Cu2ZnZrS4 [I-42m, #121] by r²SCAN => effective mass of electrons in the (001) plane 0.73 mₑ, electron effective mass along [001] 21 mₑ
K2CrCl3F [Immm, #71] by r2SCAN+U => density-of-states mass of conduction electrons 2.9 mₑ, CB effective density of states at 300 K 1.2e+20 per cm³, ΔE to next CB (same spin) 1.94 eV, valence-band hole effective mass 2.6 mₑ, effective hole mass for density of states calculations 8.7 mₑ, valence band effective density of states Nv at 300 K 6.5e+20 per cm³
RbPd(SO4)2 [C2/m, #12] by r²SCAN => ΔE to next VB (same spin) 0.23 eV
Tl2PbI2Br2 [I4/mmm, #139] by HSE => calculated direct band gap 2.54 eV, calculated band-gap energy (incl. SOC) 1.61 eV, calculated minimum direct band gap with spin-orbit coupling 1.61 eV
Ti5Zn4Al [P4/mmm, #123] by r²SCAN => saturation magnetic polarisation Js 0.21 T, spin polarisation at the Fermi level 7 %
NbCo4Au [F-43m, #216] by r²SCAN => magnitude of the Nb spin magnetic moment with spin-orbit coupling 0.61 μ_B, magnitude of the Co spin magnetic moment with spin-orbit coupling 1.82 μ_B, net spin moment with SOC 6.03 μB per formula unit
LaPtGe3 [I4mm, #107] by r²SCAN => DOS at EF 0.25 per eV per atom
Cr2AsN [Pmmn, #59] by r2SCAN with spin–orbit coupling => magnetic anisotropy constant K 0.56 MJ/m³, magnetic anisotropy energy (MAE) 0.086 meV per magnetic atom